DFT results

gaseous CoH(PF3)4 by ωB97X-D3(BJ) -> total dipole moment 0.28 D
a-Al₂O₃/a-In₃GaZn₂O₈ stack, O vacancy (charge +2; 1.2 Å into the amorphous Al2O3 from the interface; nearest its centre are Al at 2.2 Å, O at 2.2 Å and O at 2.6 Å) in a stack by PBEsol on HSE06 geometries (remark: atoms' shifts narrowly missed their lab check; one small model of the interface; includes a wider rearrangement of the stack) -> defect-induced Al 2p BE shift in the initial-state approximation (one atom, 2.2 Å from the defect center) -0.39 eV, defect-induced O 1s BE shift in the initial-state approximation (one atom, 2.2 Å from the defect center) -0.35 eV, defect-induced O 1s BE shift in the initial-state approximation (one atom, 2.6 Å from the defect center) -0.03 eV, defect-induced initial-state O 1s binding-energy shift for one atom 2.7 Å from the defect center (lower-valued of 2 site types at that distance) -0.42 eV, initial-state ΔBE(O 1s) due to the defect (single atom, higher ΔBE of 2 site types 2.7 Å from defect center) 0.18 eV, defect-induced Al 2p BE shift in the initial-state approximation (one atom, 2.7 Å from the defect center) 0.50 eV
the reaction CH3OH* → CH3* + OH* on Mo(321) precovered with 1.8 acac per nm², 1.67 nm² cell, acac: acetylacetonate by optB88-vdW//rev-vdW-DF2 (remark: not checked against measurements; the layer has a lower arrangement that the search missed) -> reaction energy with each species adsorbed separately -2.22 eV
gas-phase ligand exchange Ta((CH3)3CN)(N(CH3)2)3 + SiH(CH3)3 → TaH((CH3)3CN)(N(CH3)2)2 + Si(CH3)3(N(CH3)2) by transition-state theory with Eckart tunneling on r²SCAN-D4//ωB97X-D3(BJ) (remark: not checked against measurements) -> log10 of the bimolecular rate constant in cm³/(molecule·s) at 100 °C (high-pressure limit) -24.1, log10 of the bimolecular rate constant in cm³/(molecule·s) at 200 °C (high-pressure limit) -22.6, log10 of the bimolecular rate constant in cm³/(molecule·s) at 300 °C (high-pressure limit) -21.6, log10 of the bimolecular rate constant in cm³/(molecule·s) at 400 °C (high-pressure limit) -20.8
gas-phase dissociative ionization e⁻ + LaCl2(OEt) → LaCl2 + OEt⁺ (rearranged) + 2 e⁻ by ωB97M-V//ωB97X-D3(BJ) (remark: not checked against measurements) -> thermodynamic threshold energy at 0 K 11.30 eV
gas-phase ligand exchange between WH₃F₃ and SiH₄ to form WH₄F₂ and SiH₃F by ωB97X-D3(BJ) -> W-H bond length in the first product (bond formed by the reaction) 1.68 Å, Mayer bond index for the W-H bond formed in the first product 0.91, partial atomic charge (Hirshfeld) on W in product 1 0.62 e, Si–F internuclear separation for the new bond in the second-listed product 1.61 Å, Mayer bond index for the Si-F bond formed in the second product 1.06, partial atomic charge of silicon in the second product (Hirshfeld method) 0.43 e
gas-phase silylation MoHCp(CO)3 + Si2H6 → Mo(SiH3)Cp(CO)3 + SiH4 by transition-state theory with Eckart tunneling on ωB97M-V//ωB97X-D3(BJ) (remark: not checked against measurements) -> log10 of the bimolecular rate constant in cm³/(molecule·s) at 100 °C (high-pressure limit) -53.9, log10 of the bimolecular rate constant in cm³/(molecule·s) at 200 °C (high-pressure limit) -45.7, log10 of the bimolecular rate constant in cm³/(molecule·s) at 300 °C (high-pressure limit) -40.3, log10 of the bimolecular rate constant in cm³/(molecule·s) at 400 °C (high-pressure limit) -36.4
Ir(hfac)(CO)₂(ads) → Ir(hfac)(CO)(ads) + CO(ads) on Ir(111) bearing 15.5 Zn atoms per square nanometre, 1.61 nm² cell, hfac: hexafluoroacetylacetonate by optB88-vdW//rev-vdW-DF2 (remark: the same calculation in rev-vdW-DF2 missed its lab check on clean surfaces' barriers) -> transition-state energy relative to the adsorbed reactant 1.29 eV, transition-state energy referenced to the vapor-phase reactant -0.04 eV